DFT results

With HSE06 hybrid DFT, we obtain for the (0 1 1) surface of Au2NiF8 in P21/c, No. 14 (terminated by F over F, Au, F and F, from the bulk band edges) an ionization potential of 10.5 eV.

Calculations on the (10-12) surface of ScY2N3 in P-3m1, No. 164 (terminated by ScY2N3 over ScY2N3, from the bulk band edges) with HSE06 hybrid DFT yield an ionization potential of 3.8 eV.